Calculated properties

tetragonal Zn$_{3}$MoN$_{4}$ (I$\bar{4}$2m)
functional: hybrid DFT (HSE06)
calculated density: 5.948 g/cm³
average nearest-neighbor distance: 1.923 Å
lattice parameter a: 4.620 Å
unit-cell parameter c: 9.108 Å
average nearest-neighbor distance at the 4-coordinate Mo site: 1.852 Å